Calculated properties

Formula  Space group  Case  Functional  Result
TaMoN  P4/nmm  P substituting for N, 1 in 8  r²SCAN  lattice constant a 3.130 Å; lattice parameter c 7.894 Å; average nearest-neighbor distance at the 6-coordinate dopant site 2.380 Å; volume change per atom 4.019 %
Si3C2Ge  P21, No. 4  phosphorus replacing germanium (PGe), 1 out of 4  GGA-PBEsol  substitution energy E_sub -0.53 eV
Nb4Ta2C3  C2/m, No. 12  neutral tantalum-on-niobium antisite (TaNb) (site 1 of 2), supercell size: 27 atoms  GGA-PBEsol  DOS near E_F (about ±0.4 eV) 0.403 states/eV per atom
TiSiO4(100) surface  Cmmm, No. 65  9.4-Å-thick slab  GGA-PBE  mean distance to the closest neighbouring atom 1.790 Å; film thickness t from the outermost nuclear positions 8.766 Å; shortest interatomic distance d_min 1.698 Å